Computed values

the reaction SiH3I* → SiH3* + I* on Si-terminated MnP-type RhSi(011) (axes b < a < c); optB88-vdW//rev-vdW-DF2 (remark: the same calculation in rev-vdW-DF2 missed its lab check; no saddle was found on the path); apparent barrier along the proposed path, referenced to the gas-phase reactant -0.58 eV
SiH3OH* dissociation to SiH2OH* + H* at the (10-11) surface of ruthenium; r2SCAN+rVV10//rev-vdW-DF2 (remark: the same calculation in rev-vdW-DF2 missed its lab check; it probably has a faster way to split; no saddle, as the path falls straight to the products; a reactant or product has no intact minimum; further bonds break past the saddle); apparent barrier along the proposed path, referenced to the gas-phase reactant -3.16 eV
HI* dissociation to H* and I* on the Hf/N-terminated HfN(100) surface; RPBE//rev-vdW-DF2 (remark: probably too high; no saddle, as the path falls straight to the products; a reactant or product has no intact minimum); apparent barrier along the proposed path, referenced to the gas-phase reactant -0.13 eV
the reaction Mo(CH2CHCH2)Cp(CO)2* → MoCp(CO)2* + CH2CHCH2* on Mo(110) precovered with 1.7 (Cp) per nm², 1.75 nm² cell; RPBE//rev-vdW-DF2 (remark: no saddle, as the path falls straight to the products); apparent barrier along the proposed path, referenced to the gas-phase reactant -1.65 eV